Computed values

zb Al0.75Sc0.25N with 4.17% anion substitution by P, stress-free, one quasi-random Al36Sc12P2N46 cell by r²SCAN+rVV10 => ECN(P) 4.0, average bond distance of P to its bonded neighbors 2.263 Å